{"compound": "AlSb", "space_group": "F-43m", "system": "under uniaxial tension along [111], all other stress components relaxed", "method": "r2SCAN meta-GGA", "length of the most stretched Al–Sb bond at 0% tensile strain [Å]": 2.674, "length of the most stretched Al–Sb bond at 1% tensile strain [Å]": 2.689, "length of the most stretched Al–Sb bond at 2.5% tensile strain [Å]": 2.712, "length of the most stretched Al–Sb bond at 5% tensile strain [Å]": 2.757, "length of the most stretched Al–Sb bond at 7.5% tensile strain [Å]": 2.808, "length of the most stretched Al–Sb bond at 10% tensile strain [Å]": 2.867}